Q: What does HSE06 ΔSCF give for a Zr atom (bonded to 6 O at 2.03 to 2.29 Å and 1 H at 2.15 Å; bonded to the added H; 1.1 Å into the orthorhombic Hf0.5Zr0.5O2 from the interface) at interstitial H (charge -1; 0.4 Å into the amorphous SiO2 from the interface) in a stack of Hf<sub>0.5</sub>Zr<sub>0.5</sub>O<sub>2</sub> (orthorhombic, (100) orientation) on SiO<sub>2</sub> (amorphous) (remark: atoms' shifts narrowly missed their lab check; one small model of the interface; the alloy is an ordered stand-in)?
A: The core-level Zr 3d binding-energy shift (relative to the mean line inside the orthorhombic Hf0.5Zr0.5O2 without the defect) is -0.25 eV.

Q: What does r2SCAN give for Vac<sub>N</sub>-F<sub>O</sub> in Si<sub>2</sub>N<sub>2</sub>O [Cmc2<sub>1</sub>, no. 36] (lowest-energy configuration for each charge state) (remark: the supercell may bias an open shell's anisotropy; not checked against measurements)?
A: The strain derivative of the defect formation energy, dE_f/dε, for biaxial tension in the (001) plane, q = -1, E<sub>F</sub> at the VBM is -17 meV/% and the linear coefficient of E<sub>f</sub>(ε) for uniaxial stress in the [100] direction, ε > 0 in tension, charge state -1, ε<sub>F</sub> at the VBM is 39 meV/%.